Simulation summary

Formula; Symmetry; Functional; Remark; Volume [Å³/atom]
Hg2 Se6 Sn1 Zn3; C2; DFT (r2SCAN); -; 21.7
Fe1 Sb1 Zr1; P63mc; SCAN+rVV10; doubtful; 18.3